At the PBE+D3 level, CdMg3Zn2O6 (P1) (remark: doubtful: it includes the strain energy of another functional's geometry) shows a CdZn5O6–CdMg5O6 mixing energy (R3 endmembers as reference) of -1.941 meV atom⁻¹.